{"compound": "melt-quenched amorphous InGaZnO₄ (quench rate 270 K/ps)", "system": "O atom (bonded to 1 In, 1 Ga and 2 Zn at 1.92 to 2.26 Å), non-defective cell, melt-quench realization 3", "method": "HSE06 on r²SCAN geometries", "remark": "such values missed their lab check; a learned potential made the glass", "¹⁷O C_Q [MHz]": -1.07}